Calculated properties

## Ga2InTe2Se (Cm)
HSE06+D3(BJ) results
theoretical E_g: 1.58 eV